Simulation summary

[r2SCAN] FeZr₁₀Sb₅ (space group #5): cell parameter a = 12.48 Å, unit cell dimension b = 11.16 Å, unit-cell edge length c = 5.571 Å
[r2SCAN] PdPtRuTa (space group #47): cell parameter a = 3.824 Å, unit cell dimension b = 3.877 Å, unit-cell edge length c = 4.047 Å
[r2SCAN] HfGa2-type Al₂Ti, Ta(Ti), substitution level 1/8: cell parameter a = 3.950 Å, unit-cell edge length c = 24.19 Å, mean distance between the dopant and its 12 nearest neighbours = 2.830 Å, relative change in mean atomic volume = 0.144 %
[HSE06] Al₂Cs₂As₂O₉ (space group #2): cell parameter a = 5.067 Å, unit cell dimension b = 7.293 Å, unit-cell edge length c = 8.351 Å
[r2SCAN] AlInAs₂ (space group #38), Pb(In) (8-fold site), substitution level 1/12: cell parameter a = 16.30 Å, unit cell dimension b = 5.289 Å, unit-cell edge length c = 5.994 Å, mean distance between the dopant and its 8 nearest neighbours = 3.231 Å, relative change in mean atomic volume = 1.457 %
[r2SCAN] Hf3WAl8 (space group R3m), Zn substituting for Al (site 2 of 4), 1 in 32: cell parameter a = 5.182 Å, unit-cell edge length c = 25.31 Å, mean distance between the dopant and its 6 nearest neighbours = 2.571 Å, relative change in mean atomic volume = -0.276 %
[r2SCAN] Mo₃V (space group #225): cell parameter a = 6.213 Å
[r2SCAN] Al₂Zr₃O (space group #213), N(O), substitution level 1/4: cell parameter a = 7.372 Å, mean distance between the dopant and its 6 nearest neighbours = 2.284 Å, relative change in mean atomic volume = 0.175 %